DFT results

Task: estimate the rev-vdW-DF2 result for the reaction Ru(CH3NC(CH3)NCH2)(Me-amd)(CO)2* → Ru(Me-amd)(CO)2* + CH3NC(CH3)NCH2* on Ru(10-11) (Me-amd: N,N'-dimethylacetamidinate).
Answer: Ru-N distance in the transition state (breaking bond) 2.65 Å, magnitude of the transition state's imaginary frequency (rigid slab) 111 cm-1, net Bader charge on the adsorbate in the transition state -1.08 e and zero-point correction to the forward barrier 0.00 eV

Task: estimate the rev-vdW-DF2//r2SCAN+rVV10 result for the reaction C2H3O2* → C2H3O* + O* at a full inhibitor layer of acetic acid (bound by AcOH → C2H3O2* + H*; 3.2 per nm²) on bare C54-TiSi2(001) (1.57 nm² cell) (remark: r2SCAN+rVV10 missed its lab check on layers' densities and losses; the products may lie far above their lowest places; the slab has a lower form).
Answer: reaction energy (to the adsorbed products) 0.11 eV

Q: What does ωB97M-V without VV10//ωB97X-D3(BJ) give for gaseous Ga(SH) (name: (sulfanyl)gallium) (remark: not checked against measurements)?
A: The mean static electronic polarizability is 8.90 Å³.

Task: estimate the PBE0-D3(BJ)//ωB97X-D3(BJ) result for the gas-phase ion-pair formation e⁻ + Si(iBu)F3 → Si(iBu)F2⁺ + F⁻ + e⁻ (remark: not checked against measurements).
Answer: thermochemical threshold energy at 0 K 10.60 eV

Q: What does r2SCAN+rVV10 give for the reaction 1/2 Cl2(g) → Cl(surface) on initially unpassivated TiN(100) with chlorine adsorbed to an areal density of 2.8 atoms/nm² (0.71 nm² supercell) (remark: not checked against measurements)?
A: The mean reaction energy (from zero up to this coverage) is -2.73 eV and the mean reaction energy (from 1.4 per nm² up to this coverage) is -2.62 eV.

Q: What does rev-vdW-DF2 give for the reaction Ti(N(CH3)2)* → Ti* + N(CH3)2* on Al-terminated Al3Ti(110) (remark: the program warned about an electronic state)?
A: The Ti-N distance in the transition state (breaking bond) is 2.89 Å, the magnitude of the transition state's imaginary frequency (rigid slab) is 114 cm-1, the net Bader charge on the adsorbate in the transition state is -0.20 e and the zero-point correction to the forward barrier is -0.03 eV.

Task: estimate the optB88-vdW//r2SCAN+rVV10 result for the reaction O-H* + Hf(NMe2)4 → O-Hf(NMe2)3* + HNMe2 (Hf(NMe2)4 = tetrakis(dimethylamido)hafnium) at a full inhibitor layer of acetylacetone (enol) (bound by Hacac + OH* → C5H7O2* + H2O; 3.0 per nm²) on hydroxylated monoclinic ZrO2(-111) with 4.5 bridging OH nm⁻² (surface cell area 1.33 nm²) (remark: not checked against measurements; the separated products may be too high).
Answer: reaction energy (from the separated reactants to the separated products) 0.96 eV

Task: estimate the r2SCAN+rVV10 result for the etch step (*Si)SiCl3 + H2O(g) → *SiH + SiCl3(OH)(g) (H2O breaking the last Si-Si back bond) on Si(111), with one H on each top Si atom (1.15 nm² cell).
Answer: length of the new Si-H bond in the product 1.49 Å

Q: What does optB88-vdW//rev-vdW-DF2 give for the reaction MoO2NCl* → MoO2Cl* + N* on Mo/N-terminated β-Mo2N(001) (remark: this method puts whole depositions too far uphill)?
A: The reaction energy (each species adsorbed separately) is -0.29 eV.

Task: estimate the DFT-r2SCAN result for cubic AlRu (space group Pm-3m) (stretched along [100] with all other stress components relaxed to a constant 4 GPa hydrostatic pressure, stress and strain in excess of their hydrostatic values).
Answer: transverse strain (perpendicular to the load and to [010], at 1% tensile strain) -0.3 %, transverse strain (perpendicular to the load and to [010], at 2.5% tensile strain) -0.8 %, transverse strain (perpendicular to the load and to [010], at 5% tensile strain) -1.5 %, transverse strain (perpendicular to the load and to [010], at 7.5% tensile strain) -2.2 %, transverse strain (perpendicular to the load and to [010], at 10% tensile strain) -2.8 % and transverse strain (perpendicular to the load and to [010], at 12.5% tensile strain) -3.4 %

Q: What does r2SCAN (VASP) give for W on Al's site at the antiphase boundary on (111) in Al3Sc (space group Pm-3m) (with a shift of 1/2[1-10], relative to its site in the bulk) (remark: not checked against measurements)?
A: The site energy (1.1 Å from the fault's middle, beside 8 Al and 4 Sc) is -0.049 eV, the site energy (1.1 Å from the fault's middle, beside 9 Al and 3 Sc) is -1.020 eV, the site energy (3.5 Å from the fault's middle, beside 4 Sc and 8 Al) is 0.125 eV and the site energy (10.6 Å from the fault's middle, beside 4 Sc and 8 Al) is 0.010 eV.

Q: What does RPBE//rev-vdW-DF2 give for breakdown of CH3NH already adsorbed on cobalt (0001) into CH3* and NH*?
A: The activation barrier from the adsorbed reactant is 1.30 eV.

Q: What does DFT-r2SCAN give for an O atom (bonded to 1 In and 2 Ga; 2.54 Å from the defect) at an O vacancy holding one H (charge -1; as H on metal; the missing O was bonded to 1 In and 2 Ga; nearest metals In at 1.5 Å, Ga at 1.7 Å, Ga at 2.7 Å, Ga at 3.5 Å and In at 3.7 Å) in indium gallium oxide (amorphous, 1 In per 1 Ga) (remark: such values missed their lab check; a learned potential made the glass; metals trap two of the electrons, and in HSE06 such forms are almost never as stable as charge +1)?
A: The quadrupole coupling C_Q of ¹⁷O is 5.45 MHz and the field-gradient asymmetry η is 0.48.

Task: estimate the r2SCAN+rVV10 result for rutile-type TiO2 ((100) film clamped to the lattice of RhO2, space group Pnn2) (remark: not checked against measurements).
Answer: share of O in the valence band edge 1, share of Ti in the conduction band edge 0.95 and share of O in the conduction band edge 0.05

Q: What does ωB97X-D3(BJ) give for gaseous GaH2(PH3) (name: dihydrido(phosphine)gallium)?
A: The zero-point energy is 1.074 eV, the lowest harmonic wavenumber is 159 cm-1 and the highest harmonic wavenumber is 2526 cm-1.

Q: What does ωB97M-V/SMD//B3LYP-D4 give for the transition state in the aqueous oxidation of the Ge-H bond of GeH(GeH3)2-H (a cluster model of germanium) by ClO⁻ (3 further explicit waters, etchant at 1 mol/L, one-step oxidation; at this point: Ge-O forms, H-O forms, Ge-H breaks and O-Cl breaks)?
A: The Ge-H Wiberg bond order (bond to the leaving group) is 0.65, the intrinsic atomic orbital charge on the central Ge is 0.16 e, the intrinsic atomic orbital charge on the leaving H is 0.06 e and the Ge-O Wiberg bond order (forming bond) is 0.13.

Q: What does r2SCAN-D4//ωB97X-D3(BJ) give for the gas-phase dissociative ionization e⁻ + Nb(NtBu)H → Nb(NtBu) + H⁺ + 2 e⁻ (remark: not checked against measurements)?
A: The thermochemical threshold energy at 0 K is 16.37 eV.

Task: estimate the DFT-PBEsol result for the band of the Si-O stretch of OH bonded to Si (mixed with the motion of the slab's own bonds; one mode per cell) at the reacting site after the step O-H* + Hf(OMe)4 → O-Hf(OMe)3* + MeOH on α-cristobalite SiO2(101) surface with 4.9 single silanol groups per nm² (1.6 nm² surface cell) (remark: the product may have lower forms).
Answer: mean length of the stretching bonds 1.624 Å

Q: What does RPBE give for a single Cu adatom at a B-type step on Cu(111) with Ni in every other edge site (remark: the added element's arrangement is assumed)?
A: The energy at the step's foot relative to the terrace is -0.598 eV.

Q: What does BEEF-vdW on rev-vdW-DF2 geometries give for an ordered monolayer of the thiol C4H10S (R-SH → RS* + ½ H2, R = butyl) on clean Au(111) single-crystal surface (surface density 4.58 molecules per nm², 1 in each cell) (remark: this kind of calculation missed its lab check; without the metal adatoms that real thiolates bind; such changes were mostly too negative; without the herringbone reconstruction)?
A: The change in work function on coating is -1.26 eV.

Q: What does RPBE on rescaled rev-vdW-DF2 geometries give for the atomic O adsorbate on the CoSi (100) facet terminated by both Co and Si (O coverage 1.3 atoms/nm², lowest-energy site) (remark: the same calculation in rev-vdW-DF2 missed its lab check on pure metals; the clean slab may be magnetic)?
A: The adsorption energy (O taken from gaseous H2O minus H2, negative if exothermic) is -0.12 eV.

Q: What does HSE06-D3(BJ)//r2SCAN+rVV10 give for the reaction O-H* + Ru(tmm)(CO)3 → O-Ru(CO)3(tmm·H)* (Ru(tmm)(CO)3 = tricarbonyl(trimethylenemethane)ruthenium) at a full inhibitor layer of acetic acid (bound by AcOH + OH* → C2H3O2* + H2O; 5.6 per nm²), less one molecule per cell, on native copper oxide modeled as Cu2O(100) with 5.6 bridging OH nm⁻² (surface cell area 1.43 nm²) (remark: not checked against measurements; other bonds change too)?
A: The transition-state energy (relative to the separated reactants) is 1.45 eV, the activation barrier (from the adsorbed state) is 2.16 eV, the shift of the transition-state energy by the inhibitor (inhibited less uninhibited surface, each at its best site) is 1.13 eV and the reaction energy (from the separated reactants to the adsorbed products) is 1.05 eV.

Task: estimate the r2SCAN+rVV10 result for one Nb atom on free-standing graphene with a divacancy whose 4 rim atoms are replaced by N (where it lands) (remark: this method missed its lab check).
Answer: distance from the sheet's mid-plane 0.91 Å

Q: What does DFT-r2SCAN give for a Zn atom (bonded to 4 O and 1 H; to 5 O without the defect; 2.03 Å from the defect) at an O vacancy holding one H (charge +1; as H on metal; the missing O was bonded to 2 In, 1 Ga and 1 Zn; nearest metals Zn at 2.1 Å, Ga at 2.2 Å, In at 2.6 Å, In at 2.7 Å and Ga at 3.3 Å) in low-density amorphous structure of InGaZnO4 at 4.75 grams per cubic centimetre (remark: not checked against measurements; a learned potential made the glass; without the cell's charged background, about 0.2 eV higher per unit of positive charge; with the core hole its sign may differ)?
A: The initial-state Zn 1s binding-energy shift (relative to its element's mean in the defect-free film) is 0.38 eV and the initial-state Zn 1s binding-energy shift (relative to the same atom without the defect) is 0.66 eV.

Task: estimate the ωB97X-D3(BJ) result for the gas-phase reaction ZnCl2 + N2H4 → Zn(NH2NH)Cl + HCl.
Answer: reaction entropy at 298 K and 1 bar 16.1 J/(mol K) and zero-point contribution to the reaction enthalpy -14.6 kJ/mol

Q: What does PBE0-D3(BJ)//ωB97X-D3(BJ) give for the gas-phase oxidative addition Ir(EtCp) + CH4 → IrH(EtCp)(CH3) (remark: the same calculation in ωB97M-V missed its lab check on activation energies; strong spin-orbit coupling is left out)?
A: The transition-state enthalpy at 298 K (relative to the separated reactants, singlet path, step 2 of 2) is -57.2 kJ/mol.

Q: What does ωB97M-V/SMD//B3LYP-D4 with no outer waters give for the reaction [RuF2(H2O)4]⁺ + F⁻ ⇌ [RuF3(H2O)3] + H2O in aqueous solution (remark: this method missed its lab check; the method's mean absolute error on like measurements is 8.1 log units)?
A: The log10 of the binding constant at 25 °C is 14.6 and the standard Gibbs energy of reaction at 25 °C is -83.5 kJ/mol.

Task: estimate the DFT-PBEsol result for Cl segregant at the Ti-terminated Ir(111)/TiN(111) coincidence interface (1 solute per 1.02 nm², 16:13 surface unit cell match, twist angle 13.9°, TiN strain 0.8% and 0.8%) (remark: the same calculation in r2SCAN missed its lab check; an idealized interface, with no sites tried inside the TiN; the conductor would break within itself first).
Answer: Rice-Wang change in the work of separation per solute atom (negative if embrittling) (solute on the Ir fracture surface) -4.39 eV

Q: What does HSE06 (partly with r2SCAN force constants) + T-matrix and Boltzmann transport give for a Mg_B center in cubic BN (charge state -1, free-carrier scattering neglected, defect concentration 1 × 10²⁰ cm⁻³, T = 300 K, RTA) (remark: the same calculation in r2SCAN missed its lab check on dopants that give free carriers; the defect's scattering is probably a little low)?
A: The phonon frequency (below which 50% of the heat is carried) is 6.2 THz and the phonon mean free path (below which 50% of the heat is carried) is 460 nm.

Q: What does rev-vdW-DF2 give for an ordered monolayer of the thiol C12H26S (R-SH → RS* + H*, R = dodecyl, H* on a surface anion) on bare AlN(10-10) (2.59 molecules per nm², 2 per cell) (remark: this kind of calculation missed its lab check)?
A: The monolayer thickness (from the uncoated surface's top atom to the molecules', not counting H) is 9.1 Å.

Task: estimate the r2SCAN + harmonic transition-state theory result for a Si dangling bond (backed by two Si and one Ge, a model of the Pb1 centre) near the interface of SiO2 on biaxially strained Si0.75Ge0.25(001) (in-plane lattice constant of Si) (1.0 Å into the Si0.75Ge0.25 from interface 1, total charge -1, reaction: Si-H + H in a bond of the channel → bare Si + H2) (remark: one path at one site in one model; the bonds that change differ from those named; the reactants have a lower arrangement; only H's modes are counted; no tunnelling; the same calculation in HSE06 missed its lab check).
Answer: kinetic isotope effect on the forward rate, hydrogen over deuterium (at 125 °C) 3.5 and kinetic isotope effect on the forward rate, hydrogen over deuterium (at 400 °C) 2.2

Q: What does r2SCAN+rVV10 give for indium and tantalum co-doped Hf0.5Zr0.5O2, monoclinic P21/c polymorph, 12.5% and 12.5% of cation sites respectively (cell and ions relaxed to zero stress, single Hf12Zr12In4Ta4O64 SQS cell)?
A: The density is 8.203 g/cm³ and the effective polar phonon frequency is 339 cm-1.